LDA gives K2PdH6 in Fm-3m, cubic (remark: without LO-TO splitting) a maximum zone-center phonon frequency (no LO-TO splitting) of 1977 cm-1. r²SCAN gives Al2CO in R-3m, rhombohedral (remark: without LO-TO splitting) a maximum zone-center phonon frequency (no LO-TO splitting) of 789 cm-1. PET-OMAD-S (machine-learned potential) predicts that In3Ga2Al2N7 in I-4m2, tetragonal (remark: without LO-TO splitting) has a maximum zone-center phonon frequency (no LO-TO splitting) of 707 cm-1. HSE gives ordered TaVW0.5Mo0.5 in P4mm, tetragonal (remark: without LO-TO splitting) a maximum zone-center phonon frequency (no LO-TO splitting) of 295 cm-1. r²SCAN+D3(BJ) gives TiPt2S6 in C2/m, monoclinic (remark: without LO-TO splitting) a maximum zone-center phonon frequency (no LO-TO splitting) of 360 cm-1. HISS predicts that CdIr2Sn2 in P-3m1 (remark: without LO-TO splitting) has a maximum zone-center phonon frequency (no LO-TO splitting) of 205 cm-1. GGA-PBEsol predicts that Zr2N2Te in P63/mmc, hexagonal (under biaxial strain of -2% in the (0001) plane) (remark: without LO-TO splitting) has a maximum zone-center phonon frequency (no LO-TO splitting) of 591 cm-1. GGA-PBEsol predicts that NbRu2Al in Fm-3m (+0.8% uniaxial strain along [001]) (remark: without LO-TO splitting) has a maximum zone-center phonon frequency (no LO-TO splitting) of 307 cm-1. GGA-PBEsol predicts that ordered In0.5Ga0.5As0.75Sb0.25 in P3m1, trigonal (at 1.5 GPa) (remark: without LO-TO splitting) has a maximum zone-center phonon frequency (no LO-TO splitting) of 251 cm-1. r²SCAN predicts that CsKH2Br4 in I422 (on the lattice of CsKH2Cl4) (remark: doubtful: two programs disagree under PBEsol; without LO-TO splitting) has a maximum zone-center phonon frequency (no LO-TO splitting) of 989 cm-1. LDA predicts that Cu2HgSnS4 in I-42m (+1.5% biaxial strain in the (001) plane) (remark: without LO-TO splitting) has a maximum zone-center phonon frequency (no LO-TO splitting) of 347 cm-1. GAM predicts that V2Sn in I4/mmm, tetragonal (ε_biax = +2% in the (100) plane, all other strains zero) (remark: without LO-TO splitting) has a maximum zone-center phonon frequency (no LO-TO splitting) of 291 cm-1.